{"compound": "gas-phase protolysis SiH(N(CH3)2)3 + HBr → SiHBr(N(CH3)2)2 + HN(CH3)2", "method": "PBE0-D3(BJ)//ωB97X-D3(BJ)", "remark": "the same calculation in ωB97M-V missed its lab check on activation energies", "H(TS) − ΣH(isolated starting reactants) at 298 K for step 2 of 2 on the singlet path [kJ mol⁻¹]": -26.2}
{"compound": "gas-phase protolysis Pt(CH3)2(cod) + PH3 → Pt(CH3)(PH2)(cod) + CH4", "system": "cod: 1,5-cyclooctadiene", "method": "ωB97M-V//ωB97X-D3(BJ)", "remark": "this method missed its lab check on activation energies", "H(TS) − ΣH(isolated starting reactants) at 298 K for step 1 of 2 on the singlet path [kJ mol⁻¹]": 89.5}
{"compound": "the gas-phase ligand exchange Ni(CH2CHCH2)2 + SiH3N(CH3)2 → Ni(CH2CHCH2)(N(CH3)2) + SiH3CH2CHCH2", "method": "r2SCAN-D4//ωB97X-D3(BJ)", "remark": "not checked against measurements", "H(TS) − ΣH(isolated starting reactants) at 298 K for step 1 of 2 on the singlet path [kJ mol⁻¹]": 115.7}
{"compound": "gas-phase ligand exchange Pt(MeCp)(CH3)3 + Al(C2H5)3 → Pt(C2H5)(MeCp)(CH3)2 + Al(C2H5)2(CH3)", "method": "ωB97M-V//ωB97X-D3(BJ)", "remark": "not checked against measurements; a lower saddle may exist", "H(TS) − ΣH(isolated starting reactants) at 298 K for step 1 of 2 on the singlet path [kJ mol⁻¹]": 63.9}
{"compound": "gas-phase ligand-exchange reaction VOCl3 + Al(C2H5)3 → VO(C2H5)Cl2 + Al(C2H5)2Cl", "method": "ωB97M-V//ωB97X-D3(BJ)", "remark": "not checked against measurements; a lower saddle may exist; one step's saddle wasn't found in DFT", "H(TS) − ΣH(isolated starting reactants) at 298 K for step 1 of 2 on the singlet path [kJ mol⁻¹]": -13.8}
{"compound": "gas-phase ligand-exchange reaction RhHCl2 + SiH4 → RhH2Cl + SiH3Cl", "method": "PW6B95-D3(BJ)//ωB97X-D3(BJ)", "remark": "not checked against measurements; DFT didn't confirm the whole path; the saddle lies below the separated products; part of the path wasn't followed, so the barrier may be higher", "enthalpy of the singlet transition state relative to the separated reactants at 298 K [kJ mol⁻¹]": -95.9}
{"compound": "gas-phase ligand-exchange reaction SiH2I2 + TiCl4 → SiHClI2 + TiHCl3", "method": "PW6B95-D3(BJ)//ωB97X-D3(BJ)", "remark": "not checked against measurements; part of the path wasn't followed, so the barrier may be higher", "enthalpy of the singlet transition state relative to the separated reactants at 298 K [kJ mol⁻¹]": 95.4}
{"compound": "gas-phase reaction MoH2Cp2 + Si(NH2)(OSiH3)3 → MoH2(NH2)Cp + Si(OSiH3)3(cyclo[CHCHCHCHCH])", "system": "second reactant: a molecular model of an amino group on oxide; surface modeled: silicon oxynitride", "method": "PBE0-D3(BJ)//ωB97X-D3(BJ)", "remark": "not checked against measurements; the saddle lies below the separated products; another of the model's groups binds in the highest saddle, which may lie too low; part of the path wasn't followed, so the barrier may be higher", "enthalpy of the singlet transition state relative to the separated reactants at 298 K [kJ mol⁻¹]": 219.9}
{"compound": "gas-phase reaction CpMo(CO)2(CH2CHCH2) + TiCl4 → CpMo(CO)2Cl + Ti(CH2CHCH2)Cl3", "method": "PBE0-D3(BJ)//ωB97X-D3(BJ)", "remark": "not checked against measurements", "H(TS) − ΣH(isolated starting reactants) at 298 K for step 1 of 2 on the singlet path [kJ mol⁻¹]": 127.3}
{"compound": "the gas-phase ligand exchange WOF4 + BCl3 → WOClF3 + BCl2F", "method": "PBE0-D3(BJ)//ωB97X-D3(BJ)", "remark": "not checked against measurements", "H(TS) − ΣH(isolated starting reactants) at 298 K for step 1 of 2 on the singlet path [kJ mol⁻¹]": 6.3}
{"compound": "gas-phase reaction Hf(MeCp)2(CH3)2 + HOSiH2OSiH2OH → Hf(OSiH2OSiH2OH)(MeCp)2(CH3) + CH4", "system": "path: direct proton transfer from the second OH; second reactant: a molecular model of a pair of neighbouring silanols; surface modeled: silica", "method": "r2SCAN-D4//ωB97X-D3(BJ)", "remark": "not checked against measurements", "H(TS) − ΣH(isolated starting reactants) at 298 K for step 1 of 2 on the singlet path [kJ mol⁻¹]": 3.4}
{"compound": "the gas-phase ligand exchange RhCl(CO)2 + SiF4 → RhF(CO)2 + SiClF3", "method": "PW6B95-D3(BJ)//ωB97X-D3(BJ)", "remark": "not checked against measurements", "H(TS) − ΣH(isolated starting reactants) at 298 K for step 1 of 2 on the singlet path [kJ mol⁻¹]": -7.3}